Computed values

Task: estimate the r²SCAN+rVV10 result for free-standing h-BN monolayer with one hexagonal ring removed and its 6 rim atoms each terminated with one H, plus one Rh adatom (at the transition state for passing through).
Answer: d_min(Rh–H) 2.14 Å